O interstitial in amorphous In-Ga-Zn-O (In:Ga:Zn = 3:1:2) (site with a peroxo group for q = 0, binding Ga (1.89 Å) and In (2.25 Å) through one O, and two In (2.29, 2.31 Å) through the other) was studied in HSE06 (relaxed in HSE06) (remark: a learned potential made the glass; not checked against measurements, and a related check on crystals missed; one site in one model), where its trap level E$_t$ − E$_v$ (0/2-) equals 1.45 eV.
polar orthorhombic (Pca21) HfO2 with La on 12.5% of the cation sites and W on 6.25% of the cation sites (stress-free, one quasi-random Hf26La4W2O64 cell) was studied in r2SCAN+rVV10, where its La effective coordination number equals 6.8, its mean bond length around La equals 2.380 angstrom, its Hf effective coordination number equals 6.5, its mean bond length around Hf equals 2.130 angstrom, its W effective coordination number equals 5.3 and its mean bond length around W equals 1.914 angstrom.
Within rev-vdW-DF2, surface-bound CH$_2$C(CH)N on (10$\bar{1}$1)-oriented hexagonal MoSi$_2$ with silicon termination (remark: this method missed its lab check) is found to have an energy of formation from CH$_4$(g), NH$_3$(g) and H$_2$(g) of 2.82 eV.
gaseous ZrI3 (name: zirconium triiodide) was studied in ωB97M-V//ωB97X-D3(BJ), where its vertical ionisation energy (VIE) equals 7.63 eV.